moissanite-6H (SiC) (initial space group P63mc, form 2) was studied in r2SCAN+D3(BJ), where its ΔE relative to P63mc (form 1) equals -0.22 meV per atom.